Compound	Space group	Case	Theory	Result
ordered In₀.₅Ga₀.₅AlO₃	R3, rhombohedral	Al_In⁰, 40-atom cell, from the pure elements	DFT-PBEsol	formation energy E_f -3.5 eV
Au₄N₃Br₂Cl	C2, monoclinic	-	DFT-PBE	average distance between Cl and its 2 nearest neighbours 2.497 Å; average distance between Br and its 2 nearest neighbours 2.598 Å